Computed values

[r²SCAN] interstitial H near the interface of amorphous Al2O3 on ZnO(11-20), 4.2 Å into the amorphous Al2O3 from interface 2, bonded to 1 O at charge +1, bonded to 1 Al at charge -1 (remark: one site in one model; shallow levels aren't counted; includes a wider rearrangement of the stack): thermodynamically stable charge state for all Fermi levels in the ZnO gap = 1 e